First-principles data

formula  space group  case  functional  remark  result
pristine (111) facet of Rh  -  ordered monolayer of the amine C12H27N (R-NH2 → RNH2*, R = dodecyl)  rev-vdW-DF2  this kind of calculation missed its lab check  surface coverage that minimizes the energy per molecule (out of 4.02, 4.6 and 5.36) 4.02 molecules/nm²
a rearranged form of bare C54-TiSi2(001), after adsorbing 11.5 I per nm²  -  1.57 nm² cell  r2SCAN+rVV10  a rebuilt layer, which a real surface needn't reach; from a provisional projection  avg. ICOHP of intact Ti–Si/Ti–Ti back bonds, before modification, surface Ti binding 2 added I -1.95 eV; ICOHP averaged over the intact back bonds from surface Ti carrying 2 added I to its Si and Ti neighbors, after modification -1.73 eV
ZrN  Fm-3m  in shear on (110) along [001], other stresses relaxed  DFT (r2SCAN)  past the first instability in r2SCAN  stiffness of the softest long-wavelength acoustic mode at a shear strain of 35% -2.5 GPa; stiffness of the softest long-wavelength acoustic mode at a shear strain of 38.5% -18.3 GPa
BiSbTe3  P2/m, #10  Si_Sb center, chemically ordered alloy, growth conditions giving the lowest formation energy, Δμ(Si) = -0.42 eV, Δμ(Sb) = -0.33 eV with respect to elemental Si and Sb  r2SCAN+rVV10 with HSE06 band edges  an unsure finite-size correction; not checked against measurements  defect formation energy ΔHD,q (q = +1, EF = EV) 1.00 eV; defect formation energy ΔHD,q (q = -1, EF = EV) 1.21 eV; defect formation enthalpy with the Fermi energy at midgap 0.90 eV
SiH3CH3 adsorbed on Si-terminated tetragonal MoSi2(112) precovered with 3.6 (Cp) per nm²  -  1.65 nm² cell  r2SCAN+rVV10//rev-vdW-DF2  the same calculation in rev-vdW-DF2 missed its lab check on clean surfaces; the search may have missed a lower arrangement of the layer; the clean surface's cell may differ in width  ΔE_ads relative to the clean surface (positive = weaker adsorption) 0.00 eV
gallium(III) antimonide (GaSb)  -  Re_Ga center  DD-RSH-CAM  -  dNN(Re–Sb) at q = 0 2.56 angstrom; displacement of Re from the lattice site in charge state 0 0.05 angstrom; dNN(Re–Sb) at q = -1 2.54 angstrom; displacement of Re from the lattice site in charge state -1 0.12 angstrom
GaF3(01-12) slab at its fivefold-coordinated site  -  ligand transfer F* + SiCl2(CH3)2 → Cl* + SiFCl(CH3)2, which hands Cl to a top Ga atom (originally bonded to 5 F), surface area of 2.01 nm² per cell  r2SCAN+rVV10  not checked against measurements  ΔE_min of the bound states found relative to the separated reactants -2.07 eV
Cl adlayer on θ-CuAl2(101) (Al/Cu termination)  -  in-plane cell area 1.41 nm²  r2SCAN+rVV10//rev-vdW-DF2  not checked against measurements; the surface itself rearranges; at best metastable in rev-vdW-DF2; may be far too high, as forms that rebuild the surface were set aside  mean formation energy per adsorbate at 11.4 per nm², against Cl2(g) -2.13 eV
elemental silicon (Si)  -  Fe_Si center  DD-RSH-CAM  this method missed its lab check  highest stable charge state 1 e
bare Si0.5Ge0.5(100), with buckled dimers (p(2×2))  -  one impact of a neutral 50 eV Ar atom, incident along the normal, aimed at a point 0.1 Å from the highest atom, which is Ge, on a line that passes 0.09 Å from Ge at the top and 1.84 Å from Ge 1.7 Å below the top, slab at 0 K  r2SCAN molecular dynamics  the slab is thin for this impact; one trajectory, not a mean  end-of-run kinetic energy of the non-escaping atoms at t = 466 fs 3.49 eV; ΔE_pot at end of run (466 fs) 12.93 eV; energy lost to the surrounding solid (modeled as damping) by the end of the simulation at 466 fs 21.39 eV
Mg3CdTe4  P-43m, #215  Ta_i center, ordered alloy  r2SCAN+rVV10 with HSE06 band edges  a lower state may be missing  zero-phonon line energy E_ZPL for capture of a hole by the defect with charge +1 1.80 eV; E_rel (h⁺ capture at q = +1) 0.41 eV; mean energy of the phonons coupled to hole capture by a centre of charge +1 17 meV; HR factor S, lower limit (h⁺ capture, charge state +1) 24.0; classical energy barrier for hole capture by multiphonon emission at charge +1 1.20 eV; emission bandwidth at 300 K for hole capture by a center of charge +1 0.35 eV
gas-phase ligand exchange Rh(hfac)(CO)2 + SiH(CH3)3 → RhH(CO)2 + Si(CH3)3(OC(CF3)(CHC(CF3)(O)))  -  hfac: hexafluoroacetylacetonate  PBE0-D3(BJ)//ωB97X-D3(BJ)  not checked against measurements  H(TS) − H(separated reactants) at 298 K on the singlet (S = 0) surface 95.7 kJ mol⁻¹
near-interface Ga vacancy, Al2O3 on (0001) GaN  -  d = 3.4 Å into GaN, interface 1: Ga-polar GaN(0001)/Al2O3  HISS  one site in one model; shallow levels aren't counted; the defect moves or rebonds away from this site; includes a wider rearrangement of the stack  q(EF = E_VBM), GaN 4 e; stable charge state at the CBM of GaN -3 e
interstitial F in non-crystalline In-Zn oxide of metal ratio In:Zn = 1:2  -  site where it relaxes to a fluoride ion in the -1 charge state, F coordinated to Zn (1.90 Å) and In (2.44 Å), Fermi level at the CBM, relative to ½F2  DFT (r2SCAN)  a learned potential made the glass; not checked against measurements; one site in one model; includes a lasting rearrangement of the glass  formation energy in charge state -1 -2.75 eV
N-on-O substitutional defect near the amorphous SiO2/amorphous InGaZnO4 heterointerface  -  mixed Ga/In/Zn coordination (1/1/1), 2.5 Å inside a-InGaZnO4 from interface 1  TASK  one site in one model; a metastable level in HSE06; includes a wider rearrangement of the stack; not converged with the cell's size; the same calculation in HSE06 missed its lab check  ε(+2/+1) − E_VBM, a-InGaZnO4 1.45 eV
HfZrO4  Pc  C on O's site next to W on Hf's site, an ordered alloy, in its lowest form at each charge  hybrid DFT (HSE06)  its two charges lie on unlike sites or axes; not checked against measurements  (2-/-) thermodynamic transition level above the valence band edge 4.85 eV; dε(-1/-2)/dP, referenced to the VBM 20 meV/GPa; pressure coefficient of EC − ε(-1/-2) -10 meV/GPa
gallium(III) nitride (GaN)  -  Cd_Ga–Fe_Ga center, charge 0, spin 2, about C1 symmetry, nucleus: N with 3 Ga at 1.95 to 1.97 Å and 1 Fe at 1.96 Å, 1.96 Å from the atom with the most spin  hybrid DFT (HSE06)  -  isotropic ¹⁴N hfcc 7.05 MHz; axial part b of the ¹⁴N hyperfine interaction (A∥ = a_iso + 2b) 1.40 MHz; quadrupolar coupling constant CQ for nitrogen-14 -0.70 MHz; EFG asymmetry parameter η 0.43; Voronoi atomic spin population ρ 0.165 electrons; s-projected spin magnetization within the atom's PAW sphere 0.011 electrons
amorphous indium-zinc oxide (5:1 In:Zn)  -  O atom (bonded to 4 In at 2.07 to 2.23 Å), pristine, quenched model 3  DFT (r2SCAN)  such values missed their lab check; a learned potential made the glass; the sign means little, as η is near 1  ¹⁷O quadrupole coupling C_Q (eQV_zz/h) -1.48 MHz; EFG asymmetry parameter η 0.94
acid hydrolysis of the Si–O bond in SiF3-OZr(OH)3 (zirconium silicate cluster model) with H3O⁺ in aqueous solution  -  associative attack at 1 molar etchant, with 3 more water molecules included explicitly  r2SCAN-D4/SMD//B3LYP-D4  this method missed its lab check; includes the metal's uptake of water; the metal may hold too few waters; forms with a further bridge, which can be much lower, were left out  G(product complex) − G(separated reactants) at 25 °C -32.5 kJ mol⁻¹
carborundum (SiC)  P6_3mc, #186  P substituting for Si at the 90° Si-core basal Shockley partial, 4H polytype, Burgers vector 1/3⟨1-100⟩, line along ⟨11-20⟩, glide plane (0001), core structure: glide set, with the single-period reconstruction, one defect per 12.3 Å of line  DFT (r2SCAN)  not checked against measurements  core-site defect level (+1/0) above bulk Ev 1.41 eV; core-site defect level (0/-1) above bulk Ev 1.66 eV
unsupported (111) nanosheet comprising 6 cationic layers of orthorhombic Pca21-Hf0.5Zr0.5O2  -  polar axis c, Hf and Zr in alternate planes, with 1 × (OH⁻ added on the positive face and H⁺ added on the negative face), doped with 2 Gd for Hf and 1 O vacancy per 45 Å² cell, dopants in the outermost cation layer at the polarization's negative face  one-shot HSE06 on r2SCAN+rVV10 orbitals and geometries  not checked against measurements; includes a lasting rearrangement of the host  dopant solution energy (bixbyite Gd2O3 consumed, monoclinic HfO2 formed) -0.525 eV per Gd
gaseous BiPh  -  name: phenylbismuth  binary-encounter-Bethe (BEB) theory on G0W0 levels//ωB97X-D3(BJ)  not checked against measurements  Maxwellian electron-impact ionization rate coefficient at Te = 2 eV 1.4e-15 m³/s; Maxwellian electron-impact ionization rate coefficient at Te = 3 eV 8.2e-15 m³/s; Maxwellian electron-impact ionization rate coefficient at Te = 5 eV 4e-14 m³/s; Maxwellian electron-impact ionization rate coefficient at Te = 10 eV 1.7e-13 m³/s
silicon carbodiimide nitride (Si2CN4)  Aea2, #41  Ru_i center, Δμi = 0 for all elements, relative to the elemental phases  hybrid DFT (HSE06)  a lower state may be missing; a hybrid suits this metal reservoir poorly; not checked against measurements  defect formation energy ΔHD,q (q = -1, EF = EV) 7.14 eV; defect formation energy ΔHD,q (q = -2, EF = EV) 11.06 eV; defect formation energy ΔHD,q (q = -3, EF = EV) 16.24 eV; defect formation energy ΔHD,q (q = -4, EF = EV) 21.46 eV
gaseous AlMe(nBu)  -  name: butyl(methyl)aluminium  binary-encounter-Bethe (BEB) theory on Hartree-Fock orbitals with an ωB97M-V threshold  this method missed its lab check  peak electron-impact TICS 17.3 Å²